Mg2CdZn2Te5 (space group I-4m2) by r2SCAN+rVV10 -> mass per unit volume 4.91 g/cm³, ΔE vs. competing phases 15 meV atom⁻¹, E$_{coh}$ per atom 2.80 eV/atom
monoclinic SbTe$_{2}$ (space group C2/m) by r2SCAN+rVV10 -> mass per unit volume 6.09 g/cm³, ΔE vs. competing phases 29 meV atom⁻¹, E$_{coh}$ per atom 2.66 eV/atom
orthorhombic BiAlTeO$_{6}$ (space group Pna2$_{1}$) by r²SCAN -> mass per unit volume 7.25 g/cm³, ΔE vs. competing phases 45 meV atom⁻¹, E$_{coh}$ per atom 4.59 eV/atom
hexagonal iron silicide (Fe$_{3}$Si) (space group P6$_{3}$/mmc) by r²SCAN -> mass per unit volume 7.09 g/cm³, ΔE vs. competing phases 46 meV atom⁻¹, E$_{coh}$ per atom 4.82 eV/atom, electronic density of states at the Fermi level N(E$_{F}$) 0.56 per eV per atom; vs experiment: Fe3Si (D0_3, Fm-3m): density = 7.25 g/cm³ (from lattice parameters)